DFT results

According to MACE-MPA-0 (machine-learned potential), Nb3Mo2Cu (No. 65) has an arithmetic mean of the Voigt and Reuss shear moduli of 58.39 GPa, a VRH-averaged elastic modulus E of 158.7 GPa, a Poisson's ratio (Hill) of 0.359, a speed of sound (longitudinal, polycrystalline) of 5.420 km/s, a vt (polycrystal) of 2.543 km/s and a Debye temperature (elastic) of 335.6 K.